Computed values

r2SCAN+U+rVV10 shifted to the HSE06 gap run on ZrVCl6 [P-31c, no. 163] finished: zero-frequency electronic refractive index = 1.95, high-frequency relative permittivity = 3.82, refractive index n (λ = 589 nm) = 2.05, long-wavelength Δn = 0.081, optical birefringence at 589 nm = 0.136, direct absorption edge (α = 1 μm⁻¹) = 2.78 eV
r2SCAN run on CaPtIn [Pnma] finished: CIELAB lightness = 75, CIE a* = 4, CIELAB b* = -1, colour coordinate C* (CIELAB) = 4